DFT results

Task: estimate the ωB97M-V/SMD//B3LYP-D4 result for the breaking of the Si-N bond by HF₂⁻(aq) in SiN_x modeled as the cluster Si(OH)₃-NHSiF₃ (explicit solvation by 3 further H2O, 1 mol dm⁻³ etchant, by an associative mechanism) (remark: this method missed its lab check).
Answer: ΔE(IM3, adduct) relative to separated reactants -65.4 kJ/mol, electronic energy of the fourth transition structure (breaking of the Si–N bond) measured from the reactants at infinite separation -60.3 kJ/mol and Eel(product complex) − Eel(separated reactants) -94.5 kJ/mol

Task: estimate the ωB97M-V/SMD//B3LYP-D4 result for H₃PO₄-assisted hydrolysis of the Si–N bond in the silicon nitride cluster model Si(NH₂)(OH)₂-NHSiH₃ in aqueous solution (explicit solvation by 3 further H2O, 1 mol dm⁻³ etchant, by an associative mechanism) (remark: this method missed its lab check).
Answer: ΔE(IM3, adduct) relative to separated reactants -114.5 kJ/mol, electronic energy of the fourth transition structure (breaking of the Si–N bond) measured from the reactants at infinite separation -85.7 kJ/mol and Eel(product complex) − Eel(separated reactants) -127.7 kJ/mol

Task: estimate the ωB97M-V/SMD//B3LYP-D4 result for the breaking of the Si-N bond by H₂F₃⁻(aq) in SiN_x modeled as the cluster SiF₃-N(SiH₃)₂ (explicit solvation by 3 further H2O, 1 mol dm⁻³ etchant, by an associative mechanism) (remark: this method missed its lab check).
Answer: ΔE(IM3, adduct) relative to separated reactants -150.9 kJ/mol and Eel(product complex) − Eel(separated reactants) -155.2 kJ/mol

Task: estimate the ωB97M-V/SMD//B3LYP-D4 result for the aqueous cleavage of the Ge-O bond of Ge(OH)F2-OGe(OH)3 (a cluster model of GeO2) by HF with H3O⁺ (3 further explicit waters, etchant at 1 mol/L, its parts already together, associative path) (remark: this method missed its lab check).
Answer: ΔE(IM3, adduct) relative to separated reactants -99.1 kJ/mol, electronic energy of the fourth transition state relative to the separated reactants (Ge-O breaks and H transfer) -68.5 kJ/mol and Eel(product complex) − Eel(separated reactants) -86.9 kJ/mol

Q: What does ωB97M-V/SMD//B3LYP-D4 give for the cleavage of the Si–N bond by HF in water for the Si(NH₂)₃-N(CH₃)SiH₃ cluster model of SiCN (explicit solvation by 3 further H2O, 1 mol dm⁻³ etchant, by an associative mechanism) (remark: this method missed its lab check)?
A: The ΔE(IM3, adduct) relative to separated reactants is -86.1 kJ/mol, the electronic energy of the fourth transition structure (breaking of the Si–N bond) measured from the reactants at infinite separation is -76.1 kJ/mol and the Eel(product complex) − Eel(separated reactants) is -149.8 kJ/mol.

Task: estimate the ωB97M-V/SMD//B3LYP-D4 result for the aqueous cleavage of the Si-O bond of Si(OH)3-OGe(OH)3 (a cluster model of SiGe's oxide) by water (helped by H3PO4) (3 further explicit waters, etchant at 1 mol/L, associative path) (remark: this method missed its lab check).
Answer: ΔE(IM3, adduct) relative to separated reactants -11.6 kJ/mol, electronic energy of the fourth transition structure (breaking of the Si–O bond) measured from the reactants at infinite separation -6.2 kJ/mol and Eel(product complex) − Eel(separated reactants) -52.6 kJ/mol

Q: What does ωB97M-V/SMD//B3LYP-D4 give for the breaking of the Si-N bond of the SiN_x model cluster Si(NH₂)₃-N(SiH₃)₂ by the HF/H₃O⁺ pair in water (explicit solvation by 3 extra waters, 1 molar etchant in preassociated form, associative channel) (remark: this method missed its lab check)?
A: The ΔE(IM3, adduct) relative to separated reactants is -174.1 kJ/mol, the electronic energy of the fourth transition state relative to the separated reactants (Si-F forms) is -147.3 kJ/mol, the relative electronic energy of intermediate 4 (adduct, separated reactants = 0) is -258.1 kJ/mol, the electronic energy of the fifth transition state relative to the separated reactants (2 H transfers) is -163.0 kJ/mol, the electronic energy of adduct intermediate I5 measured from the separated-reactant limit is -189.7 kJ/mol and the electronic energy of the sixth transition state relative to the separated reactants (Si-N breaks) is -176.0 kJ/mol.

Q: What does ωB97M-V/SMD//B3LYP-D4 give for the aqueous cleavage of the Si-N bond of Si(NH2)2F-NHSiH3 (a cluster model of silicon nitride) by water (helped by acetic acid) (explicit solvation by 3 further H2O, 1 mol dm⁻³ etchant, by an associative mechanism) (remark: this method missed its lab check)?
A: The ΔE(IM3, adduct) relative to separated reactants is -103.0 kJ/mol, the electronic energy of the fourth transition structure (breaking of the Si–N bond) measured from the reactants at infinite separation is -70.8 kJ/mol and the Eel(product complex) − Eel(separated reactants) is -152.9 kJ/mol.

Task: estimate the ωB97M-V/SMD//B3LYP-D4 result for the aqueous cleavage of the Zr-O bond of Zr(OH)3-OZr(OH)3 (a cluster model of ZrO2) by H2O2 (keeping its O-O bond) (3 further explicit waters, etchant at 1 mol/L, a path on which the metal first binds the new group) (remark: this method missed its lab check; includes the metal's uptake of water; the metal may hold too few waters; forms with a further bridge, which can be much lower, were left out).
Answer: electronic energy of the third intermediate relative to the separated reactants (with the bond whole and a new group other than water on the metal) -169.7 kJ/mol, electronic energy of the fourth transition structure (breaking of the Zr–O bond) measured from the reactants at infinite separation -119.4 kJ/mol and Eel(product complex) − Eel(separated reactants) -133.5 kJ/mol

Task: estimate the ωB97M-V/SMD//B3LYP-D4 result for the aqueous cleavage of the Si-N bond of Si(SiH3)(NH2)2-NHSiH3 (a cluster model of silicon-rich nitride) by HF with H3O⁺ (explicit solvation by 3 extra waters, 1 molar etchant in preassociated form, associative channel) (remark: this method missed its lab check).
Answer: ΔE(IM3, adduct) relative to separated reactants -154.6 kJ/mol, electronic energy of the fourth transition state relative to the separated reactants (2 H transfers) -146.0 kJ/mol, relative electronic energy of intermediate 4 (adduct, separated reactants = 0) -214.6 kJ/mol, electronic energy of TS5 (Si–N bond cleavage) relative to the separated reactants -190.7 kJ/mol and Eel(product complex) − Eel(separated reactants) -210.9 kJ/mol

Q: What does ωB97M-V/SMD//B3LYP-D4 give for the aqueous cleavage of the Si-N bond of Si(NH2)2F-NHSiH3 (a cluster model of silicon nitride) by water (3 further explicit waters, in pure water, associative path) (remark: this method missed its lab check)?
A: The ΔE(IM3, adduct) relative to separated reactants is -35.3 kJ/mol, the ΔE_elec(separated reactants → TS4, H transfer) is -31.9 kJ/mol, the relative electronic energy of intermediate 4 (adduct, separated reactants = 0) is -51.3 kJ/mol and the Eel(product complex) − Eel(separated reactants) is -122.5 kJ/mol.

Task: estimate the ωB97M-V/SMD//B3LYP-D4 result for Si-O bond breaking by acid hydrolysis (H₃O⁺, aqueous) in the Si(OH)F₂-OSiH₃ cluster model of SiO₂ (explicit solvation by 3 further H2O, 1 mol dm⁻³ etchant, by an associative mechanism) (remark: this method missed its lab check; probably too high, as the hydronium must stay beside the bond).
Answer: ΔE(IM3, adduct) relative to separated reactants -8.0 kJ/mol, electronic energy of the fourth transition state relative to the separated reactants (Si-O breaks and H transfer) 2.5 kJ/mol and Eel(product complex) − Eel(separated reactants) -13.8 kJ/mol

Task: estimate the ωB97M-V/SMD//B3LYP-D4 result for the rupture of the Si–N bond of Si(NH₂)₃-NHSiH₃ (a molecular model of silicon nitride) by the HF₂⁻ anion together with the NH₄⁺ cation in water (explicit solvation by 3 extra waters, 1 molar etchant in preassociated form, associative channel) (remark: this method missed its lab check).
Answer: ΔE(IM3, adduct) relative to separated reactants -72.6 kJ/mol, electronic energy of the fourth transition structure (breaking of the Si–N bond) measured from the reactants at infinite separation -58.6 kJ/mol and Eel(product complex) − Eel(separated reactants) -123.3 kJ/mol

Task: estimate the ωB97M-V/SMD//B3LYP-D4 result for the aqueous cleavage of the Si-O bond of SiF3-OAs(OH)2 (a cluster model of arsenic-doped oxide) by acid hydrolysis with H3O⁺ (explicit solvation by 3 further H2O, 1 mol dm⁻³ etchant, by an associative mechanism) (remark: this method missed its lab check; probably too high, as the hydronium must stay beside the bond).
Answer: ΔE(IM3, adduct) relative to separated reactants -32.6 kJ/mol, electronic energy of the fourth transition structure (breaking of the Si–O bond) measured from the reactants at infinite separation -24.3 kJ/mol and Eel(product complex) − Eel(separated reactants) -29.9 kJ/mol

Q: What does ωB97M-V/SMD//B3LYP-D4 give for the aqueous cleavage of the Si-O bond of Si(OH)F2-OSiH3 (a cluster model of SiO2) by F⁻ (6 further explicit waters, etchant at 1 mol/L, associative path) (remark: this method missed its lab check)?
A: The ΔE(IM3, adduct) relative to separated reactants is -40.3 kJ/mol, the ΔE_elec(separated reactants → TS4, H transfer) is -40.4 kJ/mol, the relative electronic energy of intermediate 4 (adduct, separated reactants = 0) is -52.2 kJ/mol, the electronic energy of TS5 (Si–O bond cleavage) relative to the separated reactants is -44.8 kJ/mol and the Eel(product complex) − Eel(separated reactants) is -79.4 kJ/mol.

Task: estimate the ωB97M-V/SMD//B3LYP-D4 result for the aqueous cleavage of the Si-O bond of Si(OH)3-OSiH3 (a cluster model of SiO2) by water (helped by H3PO4) (3 further explicit waters, etchant at 1 mol/L, associative path) (remark: this method missed its lab check).
Answer: ΔE(IM3, adduct) relative to separated reactants 4.2 kJ/mol, electronic energy of the fourth transition structure (breaking of the Si–O bond) measured from the reactants at infinite separation 7.5 kJ/mol and Eel(product complex) − Eel(separated reactants) -34.0 kJ/mol

Task: estimate the ωB97M-V/SMD//B3LYP-D4 result for aqueous-phase OH⁻ attack cleaving the Si–O linkage of a SiF₃-OAs(OH)₂ cluster representing arsenic-doped oxide (explicit solvation by 3 further H2O, 1 mol dm⁻³ etchant, by an associative mechanism) (remark: this method missed its lab check).
Answer: ΔE(IM3, adduct) relative to separated reactants -126.1 kJ/mol, ΔE_elec(separated reactants → TS4, H transfer) -99.6 kJ/mol, relative electronic energy of intermediate 4 (adduct, separated reactants = 0) -102.7 kJ/mol, electronic energy of the fifth transition state relative to the separated reactants (Si-O breaks and H transfer) -102.7 kJ/mol and Eel(product complex) − Eel(separated reactants) -155.9 kJ/mol

Task: estimate the ωB97M-V/SMD//B3LYP-D4 result for the aqueous cleavage of the Sn-O bond of Sn(OH)3-OSn(OH)3 (a cluster model of SnO2) by HF2⁻ (1 further explicit water, etchant at 1 mol/L, a path on which the metal first binds the new group) (remark: this method missed its lab check; includes the metal's uptake of water; the metal may hold too few waters; with so few waters the separated reactants lie too high, so the etchant seems too reactive; forms with a further bridge, which can be much lower, were left out).
Answer: electronic energy of the third intermediate relative to the separated reactants (with the bond whole and a new group other than water on the metal) -203.2 kJ/mol, electronic energy of the fourth transition structure (breaking of the Sn–O bond) measured from the reactants at infinite separation -156.2 kJ/mol and Eel(product complex) − Eel(separated reactants) -162.3 kJ/mol

Task: estimate the ωB97M-V/SMD//B3LYP-D4 result for the hydrolytic scission of the Si–N linkage of Si(NHSiH₃)₂(OH)-NHSiH₃, a molecular model of silicon nitride, facilitated by 1,2-diaminoethane in aqueous medium (explicit solvation by 3 further H2O, 1 mol dm⁻³ etchant, by an associative mechanism) (remark: this method missed its lab check).
Answer: ΔE(IM3, adduct) relative to separated reactants -46.2 kJ/mol, electronic energy of the fourth transition structure (breaking of the Si–N bond) measured from the reactants at infinite separation -43.5 kJ/mol and Eel(product complex) − Eel(separated reactants) -69.7 kJ/mol

Q: What does ωB97M-V/SMD//B3LYP-D4 give for Ga-O bond scission by aqueous HF₂⁻ in Ga(OH)₂(H₂O)-OSi(OH)₃ (a model cluster for Ga silicate) (pathway with the entering group first bound to the metal, at 1 M etchant with 3 more explicit waters) (remark: this method missed its lab check; includes the metal's uptake of water; the metal may hold too few waters; forms with a further bridge, which can be much lower, were left out)?
A: The electronic energy of the third intermediate relative to the separated reactants (with the bond whole and a new group other than water on the metal) is -107.1 kJ/mol, the electronic energy of the fourth transition structure (breaking of the Ga–O bond) measured from the reactants at infinite separation is -99.9 kJ/mol and the Eel(product complex) − Eel(separated reactants) is -115.2 kJ/mol.

Task: estimate the ωB97M-V/SMD//B3LYP-D4 result for the aqueous cleavage of the Si-N bond of Si(NH2)3-NHSiH3 (a cluster model of silicon nitride) by acetic acid (explicit solvation by 3 further H2O, 1 mol dm⁻³ etchant, by an associative mechanism) (remark: this method missed its lab check).
Answer: ΔE(IM3, adduct) relative to separated reactants -95.6 kJ/mol, ΔE_elec(separated reactants → TS4, H transfer) -49.2 kJ/mol, relative electronic energy of intermediate 4 (adduct, separated reactants = 0) -60.3 kJ/mol, electronic energy of the fifth transition state relative to the separated reactants (H transfer) -53.0 kJ/mol, electronic energy of adduct intermediate I5 measured from the separated-reactant limit -66.3 kJ/mol and electronic energy of the sixth transition state relative to the separated reactants (Si-N breaks) -48.8 kJ/mol

Task: estimate the ωB97M-V/SMD//B3LYP-D4 result for the aqueous cleavage of the Si-N bond of Si(NH2)3-NH2 (a cluster model of silicon nitride) by HF with acetic acid (3 further explicit waters, etchant at 1 mol/L, its parts already together, associative path) (remark: this method missed its lab check).
Answer: ΔE(IM3, adduct) relative to separated reactants -125.7 kJ/mol, ΔE_elec(separated reactants → TS4, H transfer) -126.5 kJ/mol, relative electronic energy of intermediate 4 (adduct, separated reactants = 0) -141.1 kJ/mol, electronic energy of the fifth transition state relative to the separated reactants (H transfer) -125.7 kJ/mol, electronic energy of adduct intermediate I5 measured from the separated-reactant limit -202.4 kJ/mol and electronic energy of the sixth transition state relative to the separated reactants (Si-N breaks) -150.1 kJ/mol

Q: What does ωB97M-V/SMD//B3LYP-D4 give for Si(OH)₂F–OSi(OH)₃ + H2O (aqueous Si–O cleavage assisted by H₂SO₄, SiO₂ cluster model) (explicit solvation by 3 extra waters, 1 molar etchant in preassociated form, associative channel) (remark: this method missed its lab check)?
A: The ΔE(IM3, adduct) relative to separated reactants is -28.2 kJ/mol, the electronic energy of the fourth transition structure (breaking of the Si–O bond) measured from the reactants at infinite separation is -18.2 kJ/mol and the Eel(product complex) − Eel(separated reactants) is -37.2 kJ/mol.

Task: estimate the ωB97M-V/SMD//B3LYP-D4 result for the aqueous cleavage of the Si-O bond of SiF2-O in the ring SiF2O(SiH2O)4 (a cluster model of SiO2) by F⁻ (explicit solvation by 3 further H2O, 1 mol dm⁻³ etchant, by an associative mechanism) (remark: this method missed its lab check).
Answer: ΔE(IM3, adduct) relative to separated reactants -67.8 kJ/mol, electronic energy of the fourth transition structure (breaking of the Si–O bond) measured from the reactants at infinite separation -66.6 kJ/mol and Eel(product complex) − Eel(separated reactants) -93.5 kJ/mol